DFT results

compound & case & functional & remark & result \\
\hline
CH$_{3}$CO* → CH$_{3}$C* + O* on Rh(111) & - & optB88-vdW//rev-vdW-DF2 & not checked against measurements & reaction energy (each species adsorbed separately) -0.31 eV \\
H loss from cyclo[CCH(O)CH$_{2}$CH$_{2}$CCHCH$_{2}$CH$_{2}$]* to the surface, giving cyclo[CCH(O)CH$_{2}$CH$_{2}$CCHCH$_{2}$CH]* + H*, on Ru(0001) & - & r2SCAN+rVV10//rev-vdW-DF2 & not checked against measurements & reaction energy (each species adsorbed separately) -0.29 eV \\
dissociation of adsorbed Ta(C$_{2}$H$_{5}$)Cl$_{4}$ into adsorbed TaCl$_{4}$ and C$_{2}$H$_{5}$ on the Al-terminated Al$_{3}$Ta(110) surface & - & rev-vdW-DF2 & this method puts whole depositions too far uphill; the program warned about an electronic state & reaction energy (each species adsorbed separately) -0.88 eV \\
a-HfO$_{2}$ with an OH site density of 6.7 sites/nm² & reaction O-[C3H9Si]* + Ru(EtCp)2 → O-Ru(EtCp)* + [C3H9Si]EtCp (Ru(EtCp)2 = bis(ethylcyclopentadienyl)ruthenium) at a full inhibitor layer of (dimethylamino)trimethylsilane (bound by SiMe3(NMe2) + H* → SiC3H9* + C2H7N; 2.5 per nm²), less one molecule per cell,, simulation cell cross-section 1.19 nm² & ωB97M-V//r2SCAN+rVV10 & not checked against measurements; one patch of a glass that a learned potential made & reaction energy (from the separated reactants to the adsorbed products) 3.11 eV; reaction energy (from the separated reactants to the separated products) 3.67 eV \\
a-Al$_{2}$O$_{3}$ with an OH site density of 7.2 sites/nm² & reaction [C6H5S]* + MoO2Cl2 → Cl* + [C6H5S]MoO2Cl at a full inhibitor layer of benzenethiol (bound by PhSH + OH* → C6H5S* + H2O; 2.7 per nm²), simulation cell cross-section 1.11 nm² & r2SCAN+rVV10 & not checked against measurements; one patch of a glass that a learned potential made; the slab has a lower form & reaction energy (from the separated reactants to the adsorbed products) -1.51 eV; reaction energy (from the separated reactants to the separated products) -0.22 eV \\
F-covered Mo(110) (3.6 F atoms per nm² on the terrace) & etch step *MoOF3 + *F → MoOF4(g) (the Mo is an adatom, and takes F from the terrace), 1.12 nm^2 surface supercell & RPBE//r2SCAN+rVV10 & not checked against measurements; other bonds change too & reaction energy (to the separated products) 2.44 eV; reaction energy (to the adsorbed products, before desorption) 0.29 eV; desorption energy of the gaseous product 2.15 eV; desorption energy of the gaseous product (from its lowest adsorbed form found) 2.03 eV \\
dried non-crystalline SiO$_{2}$ featuring exposed, strained Si sites and free OH groups at an areal density of 1.4 nm⁻² & reaction GeCl4 → GeCl3* + Cl* (opening one of the surface's Si-O bonds), simulation cell cross-section 1.45 nm² & HSE06-D3(BJ)//r2SCAN+rVV10 & not checked against measurements; one patch of a glass that a learned potential made; the slab has a lower form & reaction energy (from the separated reactants to the adsorbed products) -1.09 eV \\
the reaction AlH2* → AlH* + H* on Al-terminated θ-CuAl2(001) & - & optB88-vdW//rev-vdW-DF2 & this method puts whole depositions too far uphill & reaction energy (each species adsorbed separately) 0.14 eV \\
otherwise H-saturated Si(001)(2×1) & reaction SiHCl(g) → SiHCl* (addition to dangling bonds; the Si atom bridges the two sites) at the two atoms of one dimer (bare Si and bare Si), periodic surface cell, 2.36 nm² & HSE06-D3(BJ)//r2SCAN+rVV10 & not checked against measurements & reaction energy (from the separated reactants to the product) -3.37 eV \\
the reaction BN* → B* + N* on Si-terminated IrSi(011) (axes b < a < c) & - & rev-vdW-DF2 & not checked against measurements & reaction energy (each species adsorbed separately) 2.20 eV \\
reaction Rh(acac)3* → Rh(acac)2* + acac* on Si-terminated MnP-type RhSi(011) (axes b < a < c) & acac: acetylacetonate & rev-vdW-DF2 & this method puts whole depositions too far uphill & reaction energy (each species adsorbed separately) -3.26 eV \\
BHCl$_{2}$* → BCl$_{2}$* + H* on Co(0001) & - & RPBE//rev-vdW-DF2 & not checked against measurements & reaction energy (each species adsorbed separately) 0.15 eV \\
the reaction AlH3* + NiCl2* → AlH3Cl* + NiCl* on Al/Ni-terminated NiAl(110) & - & r2SCAN+rVV10//rev-vdW-DF2 & this method puts whole depositions too far uphill & reaction energy (each species adsorbed separately) -0.52 eV \\
reaction Al(acac)Cl* → AlCl* + acac* on Al-terminated RuAl(100) & acac: acetylacetonate & rev-vdW-DF2 & this method puts whole depositions too far uphill & reaction energy (each species adsorbed separately) 1.66 eV \\
decomposition of adsorbed CCHCHCCHCO to adsorbed CHCCHCHC and adsorbed CO on the Ir(111) surface & - & rev-vdW-DF2 & not checked against measurements & reaction energy (each species adsorbed separately) -0.92 eV \\
TiCl$_{2}$* dissociation to TiCl* + Cl* on the (110) face of the γ phase of TiAl, Al-terminated & - & r2SCAN+rVV10//rev-vdW-DF2 & this method puts whole depositions too far uphill; the energy of spin polarization is rev-vdW-DF2's; the slab's lower magnetic state isn't used & reaction energy (each species adsorbed separately) 0.91 eV \\
amorphous Si3N4 with 4.3 NH2 and 4.3 NH per nm² & reaction [C2H3O2]* + MoCl5 → Cl* + [C2H3O2]MoCl4 at a full inhibitor layer of acetic acid (bound by AcOH + NH2* → C2H3O2* + NH3; 4.3 per nm²), less one molecule per cell,, 1.16 nm² cell & optB88-vdW//r2SCAN+rVV10 & not checked against measurements; its edge-sharing tetrahedra may be unusually reactive; its electronic state is in doubt; one patch of a glass that a learned potential made; the slab has a lower form & reaction energy (from the separated reactants to the adsorbed products) -0.45 eV \\
reaction Al(iPr-amd)I* → Al(iPr-amd)* + I* on Al/Co-terminated CoAl(110) & iPr-amd: N,N'-diisopropylacetamidinate & rev-vdW-DF2 & this method puts whole depositions too far uphill; a bond is so stretched that an adsorbate may be little more than its pieces & reaction energy (each species adsorbed separately) -0.02 eV \\
hydroxylated monoclinic ZrO2(-111), with 4.5 bridging OH per nm², carrying the product of O-H* + Ru(EtCp)2 → O-Ru(EtCp)* + EtCpH & reaction Ru(EtCp)* + H2 → RuH* + EtCpH, 1.33 nm² cell & ωB97M-V//r2SCAN+rVV10 & not checked against measurements; the precursor's own reaction is doubtful & reaction energy (from the separated reactants to the adsorbed products) 0.06 eV; reaction energy (from the separated reactants to the separated products) 2.79 eV; desorption energy of the gaseous product 2.73 eV \\
CH$_{3}$CHCH$_{2}$* → CH$_{2}$CHCH$_{2}$* + H* on Cu(111) & - & rev-vdW-DF2 & not checked against measurements & reaction energy (each species adsorbed separately) 0.34 eV \\
clean AlN(10$\bar{1}$0) slab & etch step *AlCl2 + Cl2(g) → *AlCl2-Cl + Cl (on 1 Al and 1 N) (Cl2 splitting its Cl-Cl bond; once the site has reacted with 2 Cl2), 0.93 nm^2 surface supercell & ωB97M-V//r2SCAN+rVV10 & not checked against measurements; other bonds change too; the product is barely a minimum; the product isn't quite the equation's & reaction energy (from the separated reactants to the product) -3.20 eV \\
the reaction CCHCHCHCC* → CHCHCHCC* + C* on Mo/N-terminated β-Mo2N(001) & - & rev-vdW-DF2 & not checked against measurements & reaction energy (each species adsorbed separately) -0.67 eV \\
surface reaction Al(CH$_{2}$CHCH$_{2}$)Cl_ads → Al(CH$_{2}$CHCH$_{2}$)_ads + Cl_ads on RhAl(110), Al/Rh termination & - & rev-vdW-DF2 & this method puts whole depositions too far uphill & reaction energy (each species adsorbed separately) 0.46 eV \\
amorphous MoO$_{3}$ with 4.1 × 10¹⁴ OH/cm² (model of Mo native oxide) & reaction BuPO3H2 → O2P(OH)Bu* + H* (by O-H scission; BuPO3H2 = butylphosphonic acid), simulation cell cross-section 1.46 nm² & ωB97M-V//r2SCAN+rVV10 & not checked against measurements; one patch of a glass that a learned potential made; the path is probably at a poor site & reaction energy (from the separated reactants to the adsorbed products) -1.43 eV \\
clean Si(001)-(2×1) & reaction N (adatom) + Si (top layer) → N (top layer) + Si (adatom) (an adatom's exchange into the top layer), periodic surface cell, 2.36 nm² & r2SCAN+rVV10 & not checked against measurements; a bare dimer is flat rather than buckled in some state & reaction energy 0.76 eV; reaction energy (to the product, at the best site found) 0.36 eV \\
reaction SiCl* → Cl* + Si* on Si-terminated ZrSi2(021) (axes c < a < b) & - & rev-vdW-DF2 & not checked against measurements & reaction energy (each species adsorbed separately) -0.39 eV \\
bare W(110) & reaction AlMe2(OiPr) → AlC4H10O* + CH3* (AlMe2(OiPr) = isopropoxodimethylaluminium) at a full inhibitor layer of (dimethylamino)trimethylsilane (bound by SiMe3(NMe2) → SiC5H14N* + ½ H2; 2.0 per nm²), less one molecule per cell,, 1.48 nm² cell & r2SCAN+rVV10 & not checked against measurements & reaction energy (from the separated reactants to the adsorbed products) -3.05 eV \\
amorphous InGaZnO$_{4}$ surface bearing 6.9 OH groups per nm² & reaction O-H* + O-Hf(NMe2)3* → (O)2Hf(NMe2)2* + HNMe2 (later ligand exchange; following O-H* + Hf(NMe2)4 → O-Hf(NMe2)3* + HNMe2; the grafted Hf is bonded to one O and one OH of the surface), periodic surface cell, 1.16 nm² & HSE06-D3(BJ)//r2SCAN+rVV10 & not checked against measurements; may be largely strain; one patch of a glass that a learned potential made; other bonds change too & reaction energy (to the separated products) 0.14 eV; reaction energy (to the adsorbed products, before desorption) -0.80 eV; desorption energy of the gaseous product 0.94 eV \\
the reaction RuH2(PF3)3* → RuH(PF3)3* + H* on Ru/Si-terminated CsCl-type RuSi(110) & - & r2SCAN+rVV10//rev-vdW-DF2 & this method puts whole depositions too far uphill & reaction energy (each species adsorbed separately) -0.41 eV \\
amorphous LaAlO3 & reaction La-O + NH3 → La-NH2 + H-O of one molecule with one La-O bond, mean over 3 typical bonds & PBE0-D3(BJ) on r2SCAN+rVV10 geometries & the same calculation in r2SCAN+rVV10 missed its lab check on reaction energies; a learned potential made the glass; the search is unsure in glasses with a metal; at some sites the attacked bond doesn't fully break & reaction energy (from the free gas and the empty glass, negative if favourable) 1.37 eV \\
reaction H2O* + O* → 2 OH* on Ni-terminated δ-Ni2Si(100) (axes b < a < c) & - & RPBE//rev-vdW-DF2 & not checked against measurements & reaction energy (each species adsorbed separately) -0.24 eV \\
SiBr$_{2}$N(CH$_{3}$)$_{2}$* → N(CH$_{3}$)$_{2}$* + SiBr$_{2}$* on Si-terminated C54-TiSi$_{2}$(111) & - & rev-vdW-DF2 & not checked against measurements & reaction energy (each species adsorbed separately) 0.32 eV \\